Calculated properties

We ran PBEsol on rhombohedral Ca3Pd2Ag7 (R-3m, no. 166) and found that its c33 is 136.1 GPa, its c44 is 26.97 GPa and its Voigt-Reuss-Hill Poisson ratio ν_VRH is 0.335.
When NaAlSn2O6 (R3) is calculated with PBEsol, the c33 is 253.1 GPa, the c44 is 85.10 GPa, the maximum zone-centre vibrational frequency of the computational cell is 712.7 1/cm, the Voigt-Reuss-Hill Poisson ratio ν_VRH is 0.269, the v_L (polycrystal) is 6.861 km s⁻¹ and the transverse sound velocity v_t of the polycrystalline aggregate is 3.858 km s⁻¹.
When hexagonal Nb2Co3Sn (P63/mmc, no. 194) is calculated with PBEsol, the c33 is 360.6 GPa, the c44 is 61.52 GPa, the Voigt-Reuss-Hill Poisson ratio ν_VRH is 0.337, the v_L (polycrystal) is 5.837 km s⁻¹, the transverse sound velocity v_t of the polycrystalline aggregate is 2.896 km s⁻¹ and the θ_D from elastic constants is 402.6 K.
When BaSrZn2SiSn (P3m1) is calculated with PBEsol, the c33 is 54.72 GPa, the c44 is 31.51 GPa, the Voigt-Reuss-Hill Poisson ratio ν_VRH is 0.233, the v_L (polycrystal) is 4.060 km s⁻¹, the transverse sound velocity v_t of the polycrystalline aggregate is 2.397 km s⁻¹ and the θ_D from elastic constants is 264.5 K.
When tetragonal Rb2AuBr4 (P4/mmm, no. 123) is calculated with r2SCAN, the c33 is 19.24 GPa, the c44 is 7.12 GPa, the Voigt-Reuss-Hill Poisson ratio ν_VRH is 0.259, the v_L (polycrystal) is 2.159 km s⁻¹, the transverse sound velocity v_t of the polycrystalline aggregate is 1.231 km s⁻¹ and the θ_D from elastic constants is 121.3 K.
When Pt2Cu3 (P4/mmm) is calculated with HSE06, the c33 is 173.1 GPa, the c44 is 93.30 GPa and the Voigt-Reuss-Hill Poisson ratio ν_VRH is 0.363.
We ran LDA on rhombohedral Zr2PS2 (R-3m, no. 166) and found that its c33 is 70.42 GPa, its c44 is 18.51 GPa and its Voigt-Reuss-Hill Poisson ratio ν_VRH is 0.255.
When hexagonal PtPd5 (P-6m2, no. 187) is calculated with PBEsol, the c33 is 316.4 GPa, the c44 is 32.17 GPa, the Voigt-Reuss-Hill Poisson ratio ν_VRH is 0.394, the v_L (polycrystal) is 4.534 km s⁻¹, the transverse sound velocity v_t of the polycrystalline aggregate is 1.895 km s⁻¹ and the θ_D from elastic constants is 260.5 K.
When tetragonal YTi2Al4 (I4/mmm, no. 139) is calculated with PBEsol, the c33 is 152.6 GPa, the c44 is 71.43 GPa, the Voigt-Reuss-Hill Poisson ratio ν_VRH is 0.232, the v_L (polycrystal) is 6.970 km s⁻¹, the transverse sound velocity v_t of the polycrystalline aggregate is 4.118 km s⁻¹ and the θ_D from elastic constants is 518.4 K.
We ran PBEsol on trigonal CsCaSbBr6 (P312, no. 149) and found that its c33 is 10.08 GPa, its c44 is 4.82 GPa, its Voigt-Reuss-Hill Poisson ratio ν_VRH is 0.347, its v_L (polycrystal) is 2.136 km s⁻¹, its transverse sound velocity v_t of the polycrystalline aggregate is 1.034 km s⁻¹ and its θ_D from elastic constants is 100.2 K.
We ran rVV10 on rhombohedral Na2TcI6 (R-3, no. 148) and found that its c33 is 30.85 GPa, its c44 is 9.74 GPa and its Voigt-Reuss-Hill Poisson ratio ν_VRH is 0.323.
We ran PBEsol on hexagonal La6AlTe2 (P-62m, no. 189) and found that its c33 is 67.06 GPa, its c44 is 24.42 GPa, its Voigt-Reuss-Hill Poisson ratio ν_VRH is 0.334, its v_L (polycrystal) is 3.391 km s⁻¹, its transverse sound velocity v_t of the polycrystalline aggregate is 1.694 km s⁻¹ and its θ_D from elastic constants is 180.8 K.
We ran PBEsol on rhombohedral Sc3HfPd4 (R-3m, no. 166) and found that its c33 is 186.2 GPa, its c44 is 38.71 GPa, its Voigt-Reuss-Hill Poisson ratio ν_VRH is 0.354, its v_L (polycrystal) is 4.583 km s⁻¹, its transverse sound velocity v_t of the polycrystalline aggregate is 2.179 km s⁻¹ and its θ_D from elastic constants is 280.7 K.
When trigonal MgLaPd2Ge2 (P-3m1, no. 164) is calculated with PBEsol, the c33 is 138.9 GPa, the c44 is 45.16 GPa, the Voigt-Reuss-Hill Poisson ratio ν_VRH is 0.316, the v_L (polycrystal) is 4.570 km s⁻¹, the transverse sound velocity v_t of the polycrystalline aggregate is 2.370 km s⁻¹ and the θ_D from elastic constants is 296.3 K.
When Y5Ru4Ni (P4/mmm) is calculated with PBEsol, the c33 is 200.3 GPa, the c44 is 39.83 GPa, the Voigt-Reuss-Hill Poisson ratio ν_VRH is 0.316, the v_L (polycrystal) is 4.790 km s⁻¹, the transverse sound velocity v_t of the polycrystalline aggregate is 2.482 km s⁻¹ and the θ_D from elastic constants is 311.0 K.
We ran PBEsol on tetragonal IrAu8 (I4/mmm, no. 139) and found that its c33 is 208.6 GPa, its c44 is 39.70 GPa and its Voigt-Reuss-Hill Poisson ratio ν_VRH is 0.436.